Calculated properties

Q: What does PET-OMat-S (machine-learned potential) give for SrCaMo2O8 in I-4?
A: The shear modulus (Hill average) is 30.61 GPa, the Young's modulus (Hill average) is 79.79 GPa, the highest zone-centre vibration of the computed cell is 817.3 cm⁻¹, the energy of mixing from SrMoO4 and CaMoO4 in the I41/a structure is 7.150 meV/atom, the Poisson's ratio (Hill average) is 0.303 and the longitudinal speed of sound in a polycrystal is 5.003 km/s.

Task: estimate the PET-OMat-S (machine-learned potential) result for Nb16CuPt in Cmmm.
Answer: shear modulus (Hill average) 36.14 GPa, Young's modulus (Hill average) 101.4 GPa, highest zone-centre vibration of the computed cell 220.2 cm⁻¹, energy of mixing from Nb8Pt and Nb8Cu in the Fmmm structure 0.764 meV/atom, Poisson's ratio (Hill average) 0.403 and longitudinal speed of sound in a polycrystal 4.964 km/s

Task: estimate the PET-OMAD-S (machine-learned potential) result for rhombohedral Mg3Rh4Ti in R-3m.
Answer: shear modulus (Hill average) 70.03 GPa, Young's modulus (Hill average) 180.2 GPa, elastic constant C11 236.6 GPa, elastic constant C12 95.04 GPa, elastic constant C13 87.43 GPa and elastic constant C33 251.3 GPa

Q: What does PET-MAD-S 1.6 (machine-learned potential) give for monoclinic Au3Cu2 in C2/m?
A: The shear modulus (Hill average) is 28.48 GPa, the Young's modulus (Hill average) is 79.55 GPa, the Poisson's ratio (Hill average) is 0.397, the longitudinal speed of sound in a polycrystal is 3.277 km/s, the transverse speed of sound in a polycrystal is 1.357 km/s and the elastic Debye temperature is 183.7 K.

Task: estimate the DFT (PBEsol) result for tetragonal BrF4Li in I-4.
Answer: shear modulus (Hill average) 4.24 GPa, Young's modulus (Hill average) 10.87 GPa, elastic constant C11 26.62 GPa and elastic constant C12 -4.13 GPa

Task: estimate the MACE-MPA-0 (machine-learned potential) result for orthorhombic Hf3Si4Ta4Ti in Amm2.
Answer: shear modulus (Hill average) 92.27 GPa, Young's modulus (Hill average) 236.4 GPa, highest zone-centre vibration of the computed cell 318.9 cm⁻¹, energy of mixing from TaTiSi and HfTaSi in the P4/mbm structure 7.718 meV/atom, Poisson's ratio (Hill average) 0.281 and longitudinal speed of sound in a polycrystal 5.116 km/s

Task: estimate the DFT (PBEsol) result for orthorhombic CuScSeSrTe2 in Cmcm.
Answer: shear modulus (Hill average) 31.33 GPa, Young's modulus (Hill average) 78.37 GPa, Poisson's ratio (Hill average) 0.251, longitudinal speed of sound in a polycrystal 3.987 km/s and transverse speed of sound in a polycrystal 2.300 km/s

Task: estimate the PET-OMat-S (machine-learned potential) result for rhombohedral Al4NiPtRu2 in R-3m.
Answer: shear modulus (Hill average) 87.22 GPa, Young's modulus (Hill average) 226.4 GPa, elastic constant C11 318.5 GPa, elastic constant C12 126.5 GPa, elastic constant C13 113.8 GPa and elastic constant C33 332.7 GPa

Q: What does PET-MAD-S 1.6 (machine-learned potential) give for Fr8Hg2AsP3 in Pm?
A: The shear modulus (Hill average) is 6.61 GPa, the Young's modulus (Hill average) is 17.45 GPa, the highest zone-centre vibration of the computed cell is 335.6 cm⁻¹, the energy of mixing from Fr4HgP2 and Fr4HgAs2 in the R-3m structure is -0.452 meV/atom, the Poisson's ratio (Hill average) is 0.320 and the longitudinal speed of sound in a polycrystal is 2.025 km/s.

Task: estimate the PET-OMat-S (machine-learned potential) result for tetragonal Au2Cs3I in P4/mmm.
Answer: shear modulus (Hill average) 6.02 GPa, Young's modulus (Hill average) 14.91 GPa, elastic constant C11 19.92 GPa, elastic constant C12 4.07 GPa, elastic constant C13 4.68 GPa and elastic constant C33 18.78 GPa

Task: estimate the PET-OMat-S (machine-learned potential) result for tetragonal Bi2Pd4Sr in P4_2/mnm.
Answer: shear modulus (Hill average) 22.22 GPa, Young's modulus (Hill average) 61.14 GPa, elastic constant C11 91.67 GPa, elastic constant C12 69.00 GPa, elastic constant C13 77.21 GPa and elastic constant C33 126.3 GPa

Task: estimate the PET-OMat-S (machine-learned potential) result for tetragonal Ag8Pt in I4/mmm.
Answer: shear modulus (Hill average) 26.98 GPa, Young's modulus (Hill average) 73.99 GPa, elastic constant C11 143.9 GPa, elastic constant C12 59.36 GPa, elastic constant C13 83.98 GPa and elastic constant C33 117.2 GPa